First-principles data

CAM-B3LYP predicts that Cd2AsI (I-42d) has an atomic volume of 34.7 Å³/atom.
HSE06 hybrid DFT predicts that K₂HOCl (P2₁/m, monoclinic) (ε = +2% along [001], all other strain components zero) has a calculated smallest direct gap of 5.437 eV.
DFT (PBEsol) predicts that CsKPbF₆ (P3m1, trigonal) has an atomic volume of 18.3 Å³/atom.
r2SCAN+rVV10 gives SnMgSe₂ (P6₃mc, hexagonal) (+1.6% uniaxial strain parallel to [11̄00]) a lowest zone-center optical phonon frequency (negative if imaginary) of 21.51 1/cm.
HSEsol gives CaPd₃B (P4mm, tetragonal) a lowest zone-center optical phonon frequency (negative if imaginary) of 110.9 1/cm.
DFT (PBEsol) gives CoPdNi₂ (P4/mmm, tetragonal) a C12 of 169.3 GPa, a C13 of 177.0 GPa, a C33 of 302.4 GPa, a C44 of 138.1 GPa, a maximum local spin moment of 1.841 μB and a Poisson's ratio (Voigt–Reuss–Hill average) of 0.299.
DFT (PBEsol) gives MoNiSn (P6₃/mmc, hexagonal) a calculated E_gap of 0.00 eV.
MACE-MPA-0 (machine-learned potential) predicts that CuAu₂AsSe₄ (I4̄2m, tetragonal) (remark: without LO-TO splitting) has a highest-frequency Γ mode without LO–TO splitting of 181 1/cm.
r2SCAN meta-GGA predicts that ordered CaSe₀.₅Te₀.₅ (R3m, rhombohedral) (remark: without LO-TO splitting) has a highest-frequency Γ mode without LO–TO splitting of 223 1/cm.
PET-MAD-S 1.6 (machine-learned potential) predicts that Ti₆SiSn₂ (P6̄2m, hexagonal) has an E_f of -0.50 eV per atom.
r2SCAN meta-GGA gives Pt₈NiPd (P4/m, tetragonal) ((001) in-plane biaxial strain of -0.8%) a unit-cell parameter a of 6.122 Å, a density ρ of 19.34 g/cc and an avg. NN distance rNN of 2.685 Å.
r2SCAN+rVV10 gives Ni6In5Sn (R32) a mean density of states in a window of roughly ±0.4 eV centred on EF of 0.501 states/eV per atom and an excess enthalpy over a mechanical mixture of P63/mmc NiSn and P63/mmc NiIn of -3.519 meV/atom.